Simulation summary

Q: What does HSE06 on r2SCAN geometries give for an O atom (bonded to 1 Ga and 3 Zn at 1.87 to 2.08 Å) in gallium zinc oxide (amorphous, 1 Ga per 1 Zn) (pristine structure from quench run 1) (remark: such values missed their lab check; a learned potential made the glass)?
A: The quadrupole coupling C_Q of ¹⁷O is 3.10 MHz.

Q: What does RPBE give for the Σ41 (910)[001] symmetric tilt grain boundary in fcc Al (remark: the same calculation in r2SCAN missed its lab check; may depend on the cell's size)?
A: The grain boundary energy is 0.440 J/m².

Q: What does r2SCAN+rVV10 give for a wurtzite-type AlN(0001) capacitor with C-terminated TiC(111) electrodes at zero bias (8 cation monolayers, rocksalt TiC epitaxially strained to the film, atomically sharp interfaces, monodomain, layers counted along P) (remark: not checked against measurements)?
A: The mean cation Bader charge in cation plane 1 is 2.39 e, the mean cation Bader charge in cation plane 2 is 2.39 e, the mean cation Bader charge in cation plane 3 is 2.40 e, the mean cation Bader charge in cation plane 4 is 2.40 e, the mean cation Bader charge in cation plane 5 is 2.40 e and the mean cation Bader charge in cation plane 6 is 2.40 e.

Q: What does rev-vdW-DF2 give for Ru(101̄1) slab with adsorbed cyclo[C(C(C)(CH₂))CHCC(C)CHCH] (remark: this method missed its lab check)?
A: The formation energy (against CH4(g) and H2(g)) is 9.22 eV.